compound	space group	system	theory	calculated band gap E_g [eV]
Mg2Zn3S5	I-4m2	(100) surface, 5.8 Å film	r²SCAN+D3(BJ)	2.75
Ca₂PF (100) surface	Pmmn	9.6 Å film	PBEsol+D3(BJ)	0.00